Simulation summary

surface reaction Al(CH$_3$)$_2$(ads) + MoO$_2$Br$_2$(ads) → Al(CH$_3$)$_2$Br(ads) + MoO$_2$Br(ads) on Mo(110)
functional: rev-vdW-DF2
remark: this method missed its lab check; only an estimate, as no saddle converged; a reactant or product has no intact minimum
activation barrier from the separately adsorbed reactants: 0.32 eV

reaction Ru(C6H6)(chd)* + O* → Ru(cyclo[CH2CHCHCHCHCH])(C6H6)* + OH* on Ru(10-15), chd: 1,3-cyclohexadiene
functional: RPBE//rev-vdW-DF2
activation barrier from the separately adsorbed reactants: 1.65 eV